Simulation summary

- Mn2Ga5 (P4/mbm): r2SCAN bulk modulus 83 GPa
- orthorhombic GaGeAs (Imm2, #44): r2SCAN+rVV10 bulk modulus 73 GPa
- Sc2ZnN (Cmcm): r2SCAN bulk modulus 115 GPa
- rhombohedral La$_2$Al$_{17}$ (R$\bar{3}$m, #166): r2SCAN bulk modulus 81 GPa